Computed values

formula; space group; system; functional; remark; result
reaction Al(CH3)3* → Al(CH3)2* + CH3* on the Al/Sc termination of Al3Sc(111) precovered by N(CH3)2 at 4.3 per nm²; -; A = 1.16 nm²; optB88-vdW//rev-vdW-DF2; "the same calculation in rev-vdW-DF2 missed its lab check on clean surfaces' barriers; the surface itself rearranges; the saddle has no imaginary mode on a rigid slab; the layer rearranges into a higher form than its reference, and a lower one may exist; the barrier may be too low, as DFT didn't follow the whole path"; reaction barrier measured from the adsorbed reactant 1.31 eV
β-gallium oxide; C2/m, no. 12; substitutional molybdenum on the gallium site (Mo_Ga), q = +2, S = 1/2, 6-fold coordinated Ga site with a mean O–Ga distance of 2.00 Å, approximate Cs symmetry; DD-PBE0 on HSE06 geometries; -; "sum of Ga atomic spin populations 0.04 electrons; sum of Mo atomic spin populations 0.82 electrons; sum of O atomic spin populations 0.14 electrons"
α-cristobalite SiO2(101) slab bearing 4.9 single silanols (≡Si-OH) per square nanometer of surface; -; "band of the torsion of CH3 bonded to C (mixed with the skeletal bend at N bonded to two C and Hf; 2 modes per cell) at the reacting site after the step O-H* + Hf(NEt2)4 → O-Hf(NEt2)3* + HNEt2, simulation cell of 1.6 nm²"; r²SCAN+rVV10; "the product may have lower forms; less sure, as it couples to atoms that were held"; relative weight of the specified vibration in the band 40 %
perovskite (SrZrO3)_8 cell with 1 O missing and Sc occupying 2 of the Zr positions; -; configuration: lowest-energy found, stress: none, space group: Pm, axes: pseudocubic (a ≤ b ≤ c); r²SCAN+rVV10; this method missed its lab check; "soft-mode frequency (E ∥ a) 205 cm-1; soft phonon frequency for polarization along b 236 cm-1; soft phonon frequency for polarization along c 221 cm-1; soft-mode fraction of the ionic dielectric tensor component ε_ion,aa 0.18; b-axis soft-mode contribution normalized to the b-axis ionic dielectric constant 0.14; soft-mode fraction of the ionic dielectric constant along c 0.17"
atomic H adsorbed on Mo(321) precovered with 1.8 ethylbenzene per nm²; -; 1.67 nm² cell, PhEt: ethylbenzene; rev-vdW-DF2; -; minimum bond length from adsorbed-species hydrogen to surface molybdenum 1.90 Å
Al; Fm-3m; randomly placed Zn atoms on Al sites, 5.8 per 100 lattice sites; PBEsol; -; "r.m.s. atomic displacement √⟨u²⟩ relative to the lattice sites 0.01 Å; maximum principal strain relative to the perfect crystal at equal volume, in any cell, ±2 percentage points 0.5 %"
reaction Ti(CH3)2(Cp)* → Ti(CH3)2* + (Cp)* on Si-terminated TiSi(210) (axes b < c < a); -; -; RPBE//rev-vdW-DF2; this method puts whole depositions too far uphill; ΔE_rxn (species adsorbed separately) 0.33 eV
In-Ga-Zn oxide (amorphous, 5:1:3 metal atomic ratio); -; "O atom (bonded to 3 In and 1 Zn; 3.58 Å from the defect) at interstitial H (charge -1; as H on metal; nearest metals Zn at 1.7 Å, In at 1.9 Å, In at 2.7 Å, In at 3.3 Å and Ga at 3.3 Å)"; r2SCAN; "not checked against measurements; a learned potential made the glass; usually not the lowest form at this charge; without the cell's charged background, about 0.2 eV higher per unit of positive charge; with the core hole its sign may differ"; "initial-state O 1s core-level binding energy shift relative to the O average in the defect-free film -0.16 eV; O 1s BE shift (initial state only, same atom, defective minus pristine) -0.07 eV"
amorphous indium zinc oxide with an atomic In:Zn ratio of 1:5; -; "O atom (bonded to 1 In and 4 Zn; 3.97 Å from the defect) at interstitial H (charge +1; as a hydroxyl; nearest metals Zn at 2.2 Å, Zn at 2.4 Å, Zn at 2.5 Å, Zn at 2.6 Å and Zn at 3.0 Å)"; r2SCAN; "such values missed their lab check; a learned potential made the glass; includes a lasting rearrangement of the glass"; "oxygen-17 quadrupolar coupling C_Q -2.24 MHz; electric-field-gradient (EFG) asymmetry η 0.67"
In-Ga-Zn oxide (amorphous, 1:1:2 metal atomic ratio); -; O atom (neighbours Zn at 1.95 Å (which has 4 O), Zn at 1.99 Å (5 O), Zn at 2.06 Å (5 O), In at 2.16 Å (6 O)), non-defective cell, melt-quench realization 6, spectrum broadened by 1 eV, photon energies calibrated using the experimental ZnO peak; r²SCAN with a full core hole; "such values missed their lab check; a learned potential made the glass"; "X-ray absorption onset E_onset at the O K edge (0.25 Mb criterion) 531.88 eV; intensity-weighted mean energy of the O K-edge absorption (528–548 eV) 538.89 eV; O K-edge XAS peak position (1st of 4 peaks) 533.7 eV; position of the 2nd of 4 oxygen K-edge absorption peaks 538.2 eV; O K-edge absorption peak energy (3rd of 4 peaks) 541.3 eV; E_peak (O K-edge XAS, peak 4 of 4) 543.1 eV"
single-layer AgLaP2S6 with the CuInP2S6 structure; -; down-polarized, optimized from a polar initial structure; LDA; not checked against measurements; "lattice parameter 6.248 Å; vertical centre-to-centre distance between the highest and lowest atoms 3.30 Å; perpendicular 2D polarization P⊥ (positive from bottom to top) -3.18 pC/m; electrostatic potential jump across the slab, top minus bottom vacuum -0.360 V"
V_As near the HfO2/InAs(001) interface (In-terminated InAs); -; 1.9 Å from interface 1 toward the InAs bulk, top cation-terminated (001) InAs/HfO2 boundary, bonds to 4 In; HSE06; "one site in one model; one charge is only metastable; this method missed its lab check"; "thermodynamic charge-state transition energy (+3/+2) from the valence band top of InAs 0.33 eV; trap depth below the InAs conduction band edge, +3/+2 transition -0.08 eV; thermodynamic transition level ε(+3/+2) relative to the valence band maximum of amorphous HfO2 2.81 eV; EC − Et (+3/+2, a-HfO2) 2.75 eV"
Ge(100)-(2×1) surface made up of H–Ge–Ge–SH dimers with all SH groups on one side of the row; -; band of the S-H stretch of weakly hydrogen-bonded SH bonded to Ge (one mode per cell) at the reacting site before the step S-H* + HfCl4 → S-HfCl3* + HCl, simulation cell of 1.3 nm²; PBEsol; "not checked against measurements; rough, from few k-points"; infrared intensity per cell, sum of the two in-plane polarizations 480 km/mol
adlayer of C2H5 on Al/Cu-terminated η2-CuAl(001) (axes b < c < a); -; A = 1.23 nm²; rev-vdW-DF2; not checked against measurements; "mean energy of formation per adsorbate from CH4(g) and H2(g) at 0.8 per nm² 0.63 eV; mean energy of formation per adsorbate from CH4(g) and H2(g) at 2.4 per nm² 0.69 eV; mean energy of formation per adsorbate from CH4(g) and H2(g) at 3.2 per nm² 0.70 eV; mean energy of formation per adsorbate from CH4(g) and H2(g) at 4.1 per nm² 0.72 eV; mean energy of formation per adsorbate from CH4(g) and H2(g) at 4.9 per nm² 0.81 eV; mean energy of formation per adsorbate from CH4(g) and H2(g) at 5.7 per nm² 0.89 eV"
cleavage of the SiF2-Si back bond (the Si-Si bond) by water with NH3 as helper on an edge of a ten-atom Si cluster capped with H, representing a Si(100) face, in aqueous solution; -; 3 added explicit waters, c(etchant) = 1 mol/L, along the associative path; ωB97M-V/SMD//B3LYP-D4; this method missed its lab check; "free energy of the pre-reaction complex with respect to the isolated reactants at 25 °C 29.0 kJ mol⁻¹; ΔG‡(TS1) vs. separated reactants (Si–O formation, 25 °C) 29.2 kJ mol⁻¹; G_rel of the 1st intermediate (adduct, T = 25 °C, referenced to separated reactants) 14.8 kJ mol⁻¹; free energy of the hydrogen-transfer transition state TS2 with respect to the isolated reactants at 25 °C 16.9 kJ mol⁻¹; Gibbs energy ΔG of the 2nd intermediate (addition complex) relative to the infinitely separated reactants at 25 °C -23.5 kJ mol⁻¹; TS3 Gibbs energy relative to the reactant asymptote, Si-Si bond rupture, 25 °C 4.9 kJ mol⁻¹"
gaseous ZnCl2(thf); -; name: dichloro(tetrahydrofuran)zinc; binary-encounter-Bethe (BEB) theory on G0W0 levels//ωB97X-D3(BJ); not checked against measurements; electron energy at which the ionization cross section peaks 80 eV
NO adsorbed on Rh(111) precovered with 1.9 acac per nm²; -; 1.57 nm² cell, acac: acetylacetonate; RPBE//rev-vdW-DF2; "the same calculation in rev-vdW-DF2 missed its lab check on clean surfaces; the clean surface's cell may differ in width"; change in adsorption energy relative to the clean surface (positive = weaker binding) 0.07 eV
Si vacancy near the Al2O3/Si(001) interface; -; 1.8 Å into the Si from interface 2, the lower (001) face of Si against Al2O3, at a site bonded to 4 Si, Fermi level at the VBM of Si, against Si; HSE06; "one site in one model; includes a wider rearrangement of the stack; not converged with the cell's size; not checked against measurements"; E_f (q = +2) 2.10 eV
near-interface O vacancy in polar-face SiO2/4H-SiC interface model 3; -; 1.9 Å into the amorphous SiO2 from interface 1, the Si face, (0001), of 4H-SiC against SiO2, total charge 0, reaction: Si-Si + H2 → Si-H + H-Si; HISS; "one path at one site in one model; not checked against measurements"; activation energy for the reverse reaction, Ea,r 2.94 eV
amorphous InGaZnO4 (cooled at 3 K/ps); -; "Ga atom (bonded to 4 O; 3.61 Å from the defect) at interstitial H (charge -1; as H on metal; nearest metals Ga at 1.8 Å, In at 1.9 Å, Ga at 2.6 Å, In at 2.8 Å and Zn at 3.5 Å)"; r2SCAN; "not checked against measurements; a learned potential made the glass; usually not the lowest form at this charge; includes a lasting rearrangement of the glass; without the cell's charged background, about 0.2 eV higher per unit of positive charge; with the core hole its sign may differ"; "initial-state Ga 1s core-level binding energy shift relative to the Ga average in the defect-free film 0.15 eV; Ga 1s BE shift (initial state only, same atom, defective minus pristine) -0.10 eV"
intermetallic PtAl; P213, no. 198; suspended (100)-oriented film, 1.22 nm in thickness,, 10 atomic layers, Al/Pt termination on both surfaces, each cut 0.92 Å above the next Al/Pt layer, ordered O adlayer on the top surface at 4.2 atoms/nm², T = 300 K, transport along the higher-conductance in-plane <100> direction; RPBE on rescaled r²SCAN geometries; not checked against measurements; "conductance per unit width in the ballistic limit 4.00 G₀/nm; ballistic conductance per unit cross-sectional area 0.251 ×10¹⁵ S/m²; conductance per unit cross section relative to bulk in the ballistic limit 1.08; conductivity relative to bulk at the same constant relaxation time 0.778; ballistic conductance normalized to the clean-film value in the same crystallographic direction 0.766"
intermetallic OsAl; Pm-3m, no. 221; vacancy-mediated migration of cobalt, Al-site substitutional–vacancy pair, vacancy also on the Al site; PBEsol on r²SCAN geometries; -; transition-state cobalt magnetic moment 0.89 μ_B
rutile tin dioxide; P42/mnm, no. 136; substitutional silver on the tin site (Ag_Sn), charge -1, spin 1, about D2h symmetry, nucleus: Sn with 6 O at 2.02 to 2.08 Å, 3.72 Å from the atom with the most spin, mean of 4 alike; r²SCAN on HSE06 geometries; -; site spin magnetisation (Voronoi-cell integration) 0.002 electrons
In-Ga-Zn oxide (amorphous, 3:1:1 metal atomic ratio); -; O atom (neighbours Ga at 1.82 Å (which has 4 O), In at 2.08 Å (6 O), In at 2.13 Å (5 O)), non-defective cell, melt-quench realization 6, spectrum broadened by 1 eV, photon energies calibrated using the experimental ZnO peak; r²SCAN with a full core hole; "not checked against measurements; a learned potential made the glass"; "O K-edge σ_abs at peak 1 of 4 1.16 Mb; X-ray absorption cross-section σ at the 2nd of 4 O K-edge peaks 0.75 Mb; oxygen K-edge X-ray absorption cross section at peak 3 of 4 0.77 Mb; σ_abs at the 4th of 4 O K-edge maxima 0.58 Mb"
amorphous gallium zinc oxide with an atomic Ga:Zn ratio of 1:2; -; "O atom (bonded to 4 Zn; 2.82 Å from the defect) at an O vacancy holding two H (charge +2; as one H on metal and a hydroxyl; the missing O was bonded to 1 Ga and 3 Zn; nearest metals Ga at 1.7 Å, Zn at 2.1 Å, Zn at 2.3 Å, Zn at 2.9 Å and Ga at 3.4 Å)"; HSE06 on r²SCAN geometries; "such values missed their lab check; a learned potential made the glass; the sign means little, as η is near 1"; oxygen-17 quadrupolar coupling C_Q 1.30 MHz
intermetallic WPt2; Immm, no. 71; -; PBEsol; not checked against measurements; "Sharvin conductance per unit area through the (001) plane 0.540 ×10¹⁵ S/m²; Sharvin conductance per unit area through the (100) plane 1.23 ×10¹⁵ S/m²; Sharvin conductance per unit area through the (010) plane 0.733 ×10¹⁵ S/m²; Sharvin conductance per unit area through the (110) plane 1.08 ×10¹⁵ S/m²; Sharvin conductance per unit area through the (101) plane 1.18 ×10¹⁵ S/m²; Sharvin conductance per unit area through the (011) plane 0.695 ×10¹⁵ S/m²"
amorphous In-Ga-Zn oxide (In:Ga:Zn = 3:1:2); -; "In atom (bonded to 5 O; to 6 O without the defect; 2.42 Å from the defect) at an O vacancy (charge +2; the missing O was bonded to 2 In and 1 Zn; nearest metals Zn at 2.2 Å, In at 2.3 Å, In at 2.4 Å, Zn at 2.7 Å and In at 3.0 Å)"; HSE06 on r²SCAN geometries; "such values missed their lab check, which had only other elements; a learned potential made the glass; includes a lasting rearrangement of the glass"; ¹¹⁵In NMR quadrupolar coupling parameter C_Q 253 MHz
aqueous-phase association [MoO(OH)3(H2O)] + NH2OH ⇌ [MoO(NH2OH)(OH)3(H2O)]; -; ligand, in any protonation state: hydroxylamine; ωB97M-V/SMD//B3LYP-D4 with 12 explicit outer waters; not checked against measurements, and ωB97M-V/SMD's mean absolute error on binding constants is 2.5 log units; "log Keq at 25 °C 4.2; standard-state reaction Gibbs free energy (25 °C) -24.1 kJ mol⁻¹"
In-Ga-Zn oxide (amorphous, 2:3:1 metal atomic ratio); -; "O atom (bonded to 1 In, 1 Ga and 1 Zn; to 2 In, 1 Ga and 1 Zn without the defect; 1.90 Å from the defect) at an O vacancy (charge +2; the missing O was bonded to 2 In, 1 Ga and 1 Zn; nearest metals In at 2.0 Å, Zn at 2.0 Å, In at 2.4 Å, Ga at 2.6 Å and Ga at 3.6 Å)"; r2SCAN; "such values missed their lab check; a learned potential made the glass"; "oxygen-17 quadrupolar coupling C_Q 3.94 MHz; electric-field-gradient (EFG) asymmetry η 0.60"
reaction 21 AlH3(N(CH3)3)(g) + 2 RhF6(g) → Rh2Al9(s) + 12 AlF(g) + 21 N(CH3)3(g) + 63/2 H2(g); -; -; CCSD(T) with measured sublimation enthalpies and rev-vdW-DF2's formation energy of the solid; -; ΔH(298 K) of reaction -23.38 eV
(110) face of tungsten, initially clean, with 14.2 F per nm² added; -; one impact of a neutral 15 eV Ar atom, impinging along the normal 0.1 Å from the top atom (F), path 0.08 Å from F raised 1.6 Å above the top and 1.37 Å from W at the top, 0 K substrate, depth positive below the host's top atom, negative above; r²SCAN molecular dynamics; one trajectory, not a mean; "shortest projectile–atom distance in the 75.9 fs snapshot 3.31 Å; shortest projectile–atom distance in the 92.2 fs snapshot 3.56 Å"
the aqueous cleavage of the Si-N bond of Si(OH)3-NHSiH3 (a cluster model of silicon nitride) by acid hydrolysis with H3O⁺; -; no further explicit waters, etchant at 1 mol/L, associative path; DLPNO-CCSD(T)/CBS//B3LYP-D4 plus ωB97M-V/SMD solvation; "this method missed its lab check; the change with temperature is unreliable; with so few waters the barrier may be far off; ωB97M-V's Si-N barriers are far below those from measured etch rates"; "log10 k (Eyring, per bond, k in s⁻¹, 80 °C, 1 M etchant) 4.4; log10 k (Eyring, per bond, k in s⁻¹, 160 °C, 1 M etchant) 5.9"